With LDA, we obtain for Ge3Si2C in P3m1 (remark: doubtful: it includes the strain energy of another functional's geometry) a formation enthalpy of 0.4 eV per atom.

Calculations on La2Ir3CuZn4 in P-4m2 with PBEsol yield a formation enthalpy of -0.4 eV per atom.

With PET-MAD-S 1.6 (machine-learned potential), we obtain for triclinic YScTl2Se4 (yttrium scandium thallium selenide) in P1 an average volume per atom of 28 A^3/atom.

With HSE06, we obtain for triclinic Al3 Ge1 Sc2 Si1 in P-1 (+1.5% (001) biaxial strain) an electronic DOS in a window of about ±0.4 eV centered on the Fermi energy of 0.254 states/eV per atom.